DFT results

Formula  Space group  Method  Remark  Result
GeSi5C6  P31m, No. 157  DFT-LDA  -  hole mass (harmonic mean over directions) 0.715 m_e
Mn2Co4GaGe  R-3m  r2SCAN meta-GGA  doubtful: it includes the strain energy of another functional's geometry  formation energy -0.28 eV/atom
Ga5Al3S8  P3m1, No. 156  DFT-LDA  -  electron effective mass 0.64 m_e
SnSeTe  P3m1  PBE+D3(BJ)  -  density 6.586 g/cm³; mean distance to the nearest neighbour 2.869 Å; lattice constant a 4.064 Å; lattice constant c 5.734 Å; mean distance from the Sn site to its 6 nearest neighbours 2.889 Å